Simulation summary

Crystal & Symmetry & System & Functional & Remark & E_form [eV per atom] \\
\hline
trigonal CrW₂Te₄Se₂ & #156 & ferromagnetic configuration & vdW-DF-cx & doubtful: it includes the strain energy of another functional's geometry & -0.08 \\
monoclinic cadmium zinc oxide (CdZn₃O₄) & #8 & - & LAK & doubtful: it includes the strain energy of another functional's geometry & -1.65 \\
tetragonal titanium palladium germanide (TiPd₄Ge₃) & #139 & - & DFT-PBEsol & - & -0.44 \\
monoclinic mercury thallium aluminum chloride (Hg₂TlAlCl₄) & #8 & - & RPA@r²SCAN & doubtful: it includes the strain energy of another functional's geometry & -1.19 \\
ZnAlSbS & R3m & - & DFT (LDA) & doubtful: it includes the strain energy of another functional's geometry & -0.44 \\
orthorhombic TiNbRh₆Pb₄ intermetallic & #65 & - & vdW-DF3-opt2 & doubtful: it includes the strain energy of another functional's geometry & -0.14 \\
orthorhombic Mo₂RhCo₅ intermetallic & #38 & - & DFT-HSE06 & doubtful: it includes the strain energy of another functional's geometry & 0.15 \\
Co3Ni3Pt2 & R3m & - & DFT-PBEsol & - & 0.10 \\